Simulation summary

Sc2SiTe [R-3m] | AM05 | average volume per atom 22.3 Å³ per atom